DFT results

Task: estimate the r2SCAN+rVV10 result for monoclinic ZnB₂O₄ (space group Pc, #7).
Answer: modulus of rigidity 107 GPa and Young's modulus (Y) 271 GPa

Q: What does RPBE give for tetragonal TaTiN₂ (110) (space group P4/mmm, #123)?
A: The H adsorption energy (RPBE) is -0.41 eV, the *OH adsorption energy ΔE from RPBE is -1.30 eV and the ΔE(*H) − ΔE(*OH) (GGA-RPBE) is 0.89 eV.

Task: estimate the r2SCAN result for the Hᵢ defect in monoclinic NiLu₂Si₆ (space group C2/m, #12).
Answer: net spin moment change of the simulation cell after inserting one hydrogen atom 0.00 μB

Task: estimate the PBEsol result for monoclinic ordered Co₃Ir₂ZnGa₃.₅Al₀.₅ (space group C2/m, #12).
Answer: highest magnetic moment on any atom 0.24 μB, volume magnetization μ0M 0.00 T and modulus of the electron spin polarization P(EF) 7 %